NbWO4 in No. 65, -2.4% [100] uniaxial strain by PBEsol (remark: doubtful: the average over energy may be far from the value at the Fermi level itself, and can even change the other way) -> density of states N(E) averaged over approximately EF ± 0.2 eV 0.470 states/eV per atom
EuS in No. 225 by PBEsol+U (remark: doubtful) -> density of states N(E) averaged over approximately EF ± 0.2 eV 0.129 states/eV per atom, spin polarization near EF 89.99 %
Co2PtPd in No. 65, +2% [001] uniaxial strain by PBEsol -> density of states N(E) averaged over approximately EF ± 0.2 eV 1.257 states/eV per atom, average electron speed at the Fermi level 2.954 10⁵ m/s, spin polarization near EF -72.62 %, largest single-site spin moment (m_max) 2.044 μ_B
TiTaAl2 in No. 47, under 3 GPa pressure by WC -> density of states N(E) averaged over approximately EF ± 0.2 eV 0.638 states/eV per atom, average electron speed at the Fermi level 4.166 10⁵ m/s
CeRu2Si2 in No. 139, (001) plane strained biaxially by -1.5%, remaining dimensions unchanged by PBEsol -> density of states N(E) averaged over approximately EF ± 0.2 eV 1.101 states/eV per atom, E_strained − E_unstrained 10.40 meV per atom, mean in-plane normal stress in the tension-positive convention -6.607 GPa
Hf3RuN4 in R-3m, on the lattice of Hf3NbN4 by vdW-DF-cx -> density of states N(E) averaged over approximately EF ± 0.2 eV 0.214 states/eV per atom
TaVSe5 in No. 6 by r²SCAN -> density of states N(E) averaged over approximately EF ± 0.2 eV 0.555 states/eV per atom
Fe5Cu4Pt in P4/mmm by PBEsol -> density of states N(E) averaged over approximately EF ± 0.2 eV 0.788 states/eV per atom, spin polarization near EF -57.59 %, largest single-site spin moment (m_max) 2.613 μ_B
La2MoFeSi2 in No. 115 by PBE -> density of states N(E) averaged over approximately EF ± 0.2 eV 1.139 states/eV per atom, spin polarization near EF -23.25 %, largest single-site spin moment (m_max) 2.120 μ_B
Ta2GaAl in Pmmm, -2.25% biaxial strain in the (001) plane by rSCAN -> density of states N(E) averaged over approximately EF ± 0.2 eV 0.363 states/eV per atom, average electron speed at the Fermi level 6.228 10⁵ m/s
perovskite Sc3AlN, in the Sc3InN lattice by revTPSS -> density of states N(E) averaged over approximately EF ± 0.2 eV 0.454 states/eV per atom
HgGeNP in No. 187, in the HgSiNP lattice by r2SCAN+rVV10 -> density of states N(E) averaged over approximately EF ± 0.2 eV 0.898 states/eV per atom
MgSnS2 in P4/mmm by LDA -> density of states N(E) averaged over approximately EF ± 0.2 eV 0.066 states/eV per atom
PtSn4 in Ccce by MS2 -> density of states N(E) averaged over approximately EF ± 0.2 eV 0.311 states/eV per atom
BaCa2PbSe in No. 123 by WC -> density of states N(E) averaged over approximately EF ± 0.2 eV 0.187 states/eV per atom, shear modulus (VRH average) 18.45 GPa, aggregate Young's modulus Y (VRH) 46.72 GPa, elastic stiffness constant C11 81.19 GPa, elastic stiffness constant C12 13.91 GPa, elastic stiffness constant C13 5.94 GPa
WSe3 in No. 221 by PBEsol -> density of states N(E) averaged over approximately EF ± 0.2 eV 0.684 states/eV per atom, average electron speed at the Fermi level 5.986 10⁵ m/s, shear modulus (VRH average) 31.59 GPa, aggregate Young's modulus Y (VRH) 84.21 GPa, elastic stiffness constant C11 188.7 GPa, elastic stiffness constant C12 31.54 GPa
TaN in No. 189, (0001) plane strained biaxially by -3% by AM05 (remark: doubtful) -> density of states N(E) averaged over approximately EF ± 0.2 eV 0.095 states/eV per atom
CdCo3O4 in No. 156 by PBE (remark: doubtful) -> density of states N(E) averaged over approximately EF ± 0.2 eV 0.504 states/eV per atom, spin polarization near EF -84.53 %
cubic perovskite CaFeO3 by MS2 -> density of states N(E) averaged over approximately EF ± 0.2 eV 0.214 states/eV per atom, spin polarization near EF -34.32 %
CsCl-type CoFe by LDA (VWN) -> density of states N(E) averaged over approximately EF ± 0.2 eV 0.818 states/eV per atom, spin polarization near EF -66.63 %, largest single-site spin moment (m_max) 2.663 μ_B; vs expt.: ordered moment = 3 μB (CuZn type, for Fe, ordered state)
Ta2WMo2 in No. 69, +1.6% [001] uniaxial strain by SCAN -> density of states N(E) averaged over approximately EF ± 0.2 eV 0.526 states/eV per atom
AgGaSn in No. 107, (001) plane strained biaxially by -1% by PBEsol -> density of states N(E) averaged over approximately EF ± 0.2 eV 0.411 states/eV per atom, mean in-plane normal stress in the tension-positive convention -0.939 GPa
Sr2MnCoO6 in No. 225, -2.4% [110] uniaxial strain by PBE -> density of states N(E) averaged over approximately EF ± 0.2 eV 0.753 states/eV per atom, spin polarization near EF -14.05 %, largest single-site spin moment (m_max) 2.732 μ_B, E_strained − E_unstrained 4.908 meV per atom, longitudinal stress in uniaxial tension (+) or compression (−) -5.581 GPa
LaSe in No. 225, in the LaS lattice by LDA -> density of states N(E) averaged over approximately EF ± 0.2 eV 0.503 states/eV per atom, average electron speed at the Fermi level 7.845 10⁵ m/s, shear modulus (VRH average) 41.71 GPa, aggregate Young's modulus Y (VRH) 113.1 GPa, elastic stiffness constant C11 332.6 GPa, elastic stiffness constant C12 30.64 GPa